Calculated properties

compound, space group, system, theory, result
Sr2CuIrO6, I4/m, -, r2SCAN, electron density of states mass 2.8 m_e; effective density of conduction states at 300 K 1.2e+20 per cm³; distance to the next conduction band of its spin 0.13 eV; hole mass 2.2 m_e; hole density of states mass 4.3 m_e; effective density of valence states at 300 K 2.2e+20 per cm³
As3Rb2, Fmmm, -, r2SCAN+rVV10, electron density of states mass 1.3 m_e; effective density of conduction states at 300 K 3.6e+19 per cm³; distance to the next conduction band 0.13 eV; hole mass 0.64 m_e; hole density of states mass 0.67 m_e; effective density of valence states at 300 K 1.4e+19 per cm³
GaIn3N4, Cm, -, r2SCAN, electron mass (along b) 0.057 m_e; electron mass (normal to the bc plane) 0.061 m_e; electron mass (along c) 0.064 m_e
BaIrNiSi2, I-4m2, -, r2SCAN, mean Bader basin volume (Ba) 26.1 Å³; mean Bader basin volume (Ni) 14.0 Å³; mean Bader basin volume (Ir) 25.3 Å³; mean Bader basin volume (Si) 17.7 Å³
Nb6PdSn, Cmmm, -, r2SCAN, states at the Fermi level 0.87 per eV per atom
BMnTi, P-62m, -, r2SCAN, mean interband ε2 from 800 to 2500 nm 32
Ca5N6Sn2, C2/m, -, r2SCAN, elastic constant (C46) -4.0 GPa
RbNaTl2Br4, P2/m, -, r2SCAN+rVV10, energy above hull 50 meV/atom; cohesive energy 2.95 eV/atom; density 5.01 g/cm³; formation energy with spin-orbit coupling -1.329 eV/atom
BGaNb4, P4/mcc, -, r2SCAN, resistivity times mean free path along worst axis 18.6 ×10⁻¹⁶ Ω m²
Cu14GaSi, Amm2, -, r2SCAN, computed band gap 0.00 eV
C15H13FN2S, P-1, -, r2SCAN+rVV10, volume 9.6 Å³/atom
Br6CaCdCs2, P-3m1, -, r2SCAN+rVV10, mean Bader charge (Cs) 0.87 e; mean Bader charge (Ca) 1.53 e; mean Bader charge (Cd) 1.04 e; mean Bader charge (Br) -0.72 e
As4ScY3, Cmmm, -, r2SCAN, mean Bader charge (Y) 1.82 e; mean Bader charge (Sc) 1.71 e; mean Bader charge (As) -1.79 e
Ge4La3Pd2Ru2, Immm, -, r2SCAN, nearest neighbours (Ru–Ge) 2.44 Å; nearest neighbours (Ge–Ge) 2.49 Å; nearest neighbours (Pd–Ge) 2.50 Å; nearest neighbours (La–Ru) 3.23 Å; nearest neighbours (La–Pd) 3.27 Å
LaGa3Ge, Cmcm, -, r2SCAN, interband ε2 (3 eV) 20; interband ε2 (5 eV) 6.3
Ca2RhGe2, C2/m, -, r2SCAN, formation energy -0.79 eV/atom
La2Cu2Ge3, Cmcm, -, r2SCAN, mean Bader basin volume (La) 22.0 Å³; mean Bader basin volume (Cu) 15.4 Å³; mean Bader basin volume (Ge) 22.8 Å³
MnNi2S4, Imma, -, r2SCAN, resistivity times mean free path along worst axis 29.3 ×10⁻¹⁶ Ω m²; spin polarisation of current 97 %
Ag2IrY3, Cmmm, iridium-193 Mössbauer spectra, r2SCAN, isomer shift against Ir metal (Ir) 1.86 mm/s
GaNaOSe, Pmc21, -, r2SCAN, volume 20.0 Å³/atom
In2N2Ti3Zr, P3m1, -, r2SCAN, mean interband ε2 from 800 to 2500 nm 32
SrMg5Pd2, Immm, -, r2SCAN, computed band gap 0.00 eV
CoNbO6Ti, P42nm, -, r2SCAN+U, electron mass (in the ab plane) 1.2 m_e; electron mass (along c) 0.90 m_e
Li2MgO4Ti, I-4m2, -, r2SCAN, energy above hull 28 meV/atom; cohesive energy 5.48 eV/atom; density 3.51 g/cm³